Calculated properties

Crystal	Space group	System	Functional	Remark	Result
MoN(CO)* → MoN* + CO* on Mo(110)	-	-	harmonic transition-state theory on r2SCAN+rVV10//rev-vdW-DF2	the same calculation in rev-vdW-DF2 missed its lab check on barriers; the saddle is mainly another motion than the bond's breaking	base-10 logarithm of the forward reaction rate constant in s⁻¹ at 200 °C 7.1; base-10 logarithm of the forward reaction rate constant in s⁻¹ at 300 °C 8.3; base-10 logarithm of the forward reaction rate constant in s⁻¹ at 400 °C 8.9; 300 °C reverse rate constant per site at unit coverages, log10(k/s⁻¹) 13.0
gaseous Mo(CO)4(NH3)⁺	-	cation of: amminetetracarbonylmolybdenum	ωB97M-V//ωB97X-D3(BJ)	-	spin multiplicity of the ground state 2
cubic La$_{4}$Rh$_{3}$	I$\bar{4}$3d	r2SCAN-relaxed structure	HSE06	-	ρ₀λ product (constant mean free path approximation) 25.4 ×10⁻¹⁶ Ω m²
CH$_{3}$C(O)O/Ru(0001) adsorption system	-	-	RPBE//rev-vdW-DF2	the same calculation in rev-vdW-DF2 missed its lab check	energy of formation from CH$_{4}$(g), H$_{2}$O(g) and H$_{2}$(g) 2.06 eV
aqueous cleavage of the Si-O bond of Si(OSiH3)2(CH3)-OSiH3 (a cluster model of a low-k organosilicate) by water (helped by F⁻)	-	3 additional explicit water molecules, 1 M etchant, associative mechanism	ωB97M-V/SMD//B3LYP-D4	this method missed its lab check; the change with temperature is unreliable	ΔG‡(80 °C, largest rise from reactants or any earlier minimum) 114.9 kJ mol⁻¹; log10 of the reaction rate per bond in 1/s from the Eyring equation at 80 °C with 1 M etchant -4.1
zinc-blende GaP	F-43m	interstitial F, charge -1, no free-carrier scattering, 1e20 defects/cm³	HSE06 (partly with r2SCAN force constants) + T-matrix and Boltzmann transport	the same calculation in r2SCAN missed its lab check on dopants that give free carriers; the defect's scattering is probably a little low	phonon heat conductivity at a temperature of 200 K 73.5 W/(m K); phonon heat conductivity at a temperature of 400 K 39.2 W/(m K); phonon heat conductivity at a temperature of 600 K 27.5 W/(m K)
amorphous In-Ga-Zn oxide (In:Ga:Zn = 2:2:1)	-	O atom (bonded to 3 In and 1 Ga at 1.96 to 2.31 Å), defect-free, quenched sample 1	HSE06 on r2SCAN geometries	such values missed their lab check; a learned potential made the glass	C_Q (e²qQ/h) of ¹⁷O -2.23 MHz
gas-phase ion-pair formation e⁻ + TMDSO → (CH3)2SiHOSiH(CH2)CH3⁺ (rearranged) + H⁻ + e⁻	-	parent molecule: 1,1,3,3-tetramethyldisiloxane	B2GP-PLYP-D3(BJ)//ωB97X-D3(BJ)	not checked against measurements	0 K thermochemical limit for the reaction 9.21 eV
slab of Ge(111) whose top-layer atoms are each capped with one H	-	etch step (*Ge)SiHF2 + HF(g) → *GeH + SiHF3(g) (HF breaking the last Si-Ge back bond), periodic slab with a lateral area of 1.25 nm²	r2SCAN+rVV10	its k-points omit Γ, so the gap may be too wide	lowest unoccupied energy level of the slab relative to vacuum after the reaction step and removal of any gaseous product -3.20 eV
polar orthorhombic (Pca21) HfO2 with N on 3.12% of the anion sites and compensating vacancies on 1.56% of the O sites	-	(111) film at 0% biaxial strain, Hf32O61N2 cell, single domain, axis 1 the long one and 3 along the polarization as counted from fluorite	LDA	not checked against measurements	e$_{33}$ -1.20 C/m²; e$_{31}$ -1.12 C/m²; e$_{32}$ -1.22 C/m²; e$_{15}$ -0.13 C/m²; e$_{24}$ 0.67 C/m²
monoclinic IGZO	P2/m	Si-N pair (Si$_\text{Ga}$–N$_\text{O}$), Ga and Zn ordered in rows, charge +2, C1 symmetry, local vibrational mode: the highest of 3, shared by the defect's N and Si	HSE06 at r2SCAN's lattice	its lab check passed, but had no case like this	mode frequency (harmonic) 928 cm-1
interstitial oxygen in amorphous indium gallium zinc oxide (In:Ga:Zn = 4:2:3)	-	at a site where it rests at charge 0 as a peroxide ion, with O bonded to In at 2.12 Å, In at 2.20 Å, In at 2.55 Å, and O bonded to Zn at 1.94 Å, In at 2.18 Å, Ga at 2.23 Å, Fermi level at the conduction band minimum, against ½O2	HSE06	a learned potential made the glass; not checked against measurements, and a related check on crystals missed; one site in one model; includes a lasting rearrangement of the glass	formation energy in charge state -2 -0.77 eV